the reaction SiClF* → SiCl* + F* on Ni/Si-terminated NiSi(010) (axes b < a < c) / optB88-vdW//rev-vdW-DF2 (remark: the same calculation in rev-vdW-DF2 missed its lab check) / forward barrier E_a,fwd, referenced to the adsorbed reactant 0.39 eV
the reaction Ru(cymene)(chd)* → Ru(cyclo[C(C(CH3)2)CHCHC(CH3)CHCH])(chd)* + H* on Ru(0001) precovered with 10.1 H per nm², 1.59 nm² cell, chd: 1,3-cyclohexadiene, cymene: p-cymene / rev-vdW-DF2 (remark: this method missed its lab check on clean surfaces' barriers; the search may have missed a lower arrangement of the layer) / forward barrier E_a,fwd, referenced to the adsorbed reactant 0.32 eV / transition-state energy relative to that on the clean surface, both referenced to the gas phase 0.49 eV
*SiBr2I2 → *SiBrI2 + *Br on t-MoSi2(112) (tetragonal phase, Si-terminated) / optB88-vdW//rev-vdW-DF2 (remark: the same calculation in rev-vdW-DF2 missed its lab check; an adsorbate has partly split; the barrier may be far too high, as the path may not begin at the reactant's lowest pose; the saddle is mainly another motion than the bond's breaking) / forward barrier E_a,fwd, referenced to the adsorbed reactant 1.35 eV
dissociation of adsorbed MoO(CH2CHCH2) into adsorbed Mo(CH2CHCH2) and O on Mo(321) / r2SCAN+rVV10//rev-vdW-DF2 (remark: the same calculation in rev-vdW-DF2 missed its lab check) / forward barrier E_a,fwd, referenced to the adsorbed reactant 0.53 eV